Computed values

In5GaF8 in I-4 / DFT-r2SCAN / maximum electronic contribution to the Pockels coefficient: 0.83 pm/V
AlBiO3 in No. 99 / DFT-r2SCAN / maximum electronic contribution to the Pockels coefficient: 1.17 pm/V
BaYZn3GaO7 in P63mc / DFT-r2SCAN / maximum electronic contribution to the Pockels coefficient: 0.58 pm/V
Ti2CaO5 in No. 5 / DFT-r2SCAN / maximum electronic contribution to the Pockels coefficient: 1.60 pm/V
Ta3O6N in No. 8 / DFT-r2SCAN / maximum electronic contribution to the Pockels coefficient: 0.58 pm/V
Ba3Sr4B3O9F5 in No. 186 / DFT-r2SCAN / maximum electronic contribution to the Pockels coefficient: 0.16 pm/V
Ba3GeO5 in No. 160 / DFT-r2SCAN / maximum electronic contribution to the Pockels coefficient: 0.80 pm/V
InAgBaF6 in No. 149 / DFT-r2SCAN / maximum electronic contribution to the Pockels coefficient: 0.22 pm/V
NaTb(SO4)2·H2O in No. 152 / DFT-r2SCAN / maximum electronic contribution to the Pockels coefficient: 0.00 pm/V
BiSc3B4O12 in No. 155 / DFT-r2SCAN / maximum electronic contribution to the Pockels coefficient: 1.26 pm/V
Au2CaF12 in No. 115 / r2SCAN and r2SCAN+rVV10 / maximum electronic contribution to the Pockels coefficient: 0.32 pm/V